At the HSE06 level, Al on Si's site next to interstitial O in diamond cubic Si (Fd-3m) (charge 0, spin 1/2, about Cs symmetry, nucleus: Si with 3 Si at 2.31 to 2.34 Å and 1 Al at 2.55 Å, with the most spin) (remark: this charge is never the stable one; probably depends on the cell's size; sensitive to the k-mesh; the isotropic part lacks core polarization) shows an isotropic hyperfine constant a(²⁹Si) of -44.0 MHz and a ²⁹Si anisotropic HFCC A_aniso (A∥ = A_iso + 2A_aniso) of -39.2 MHz.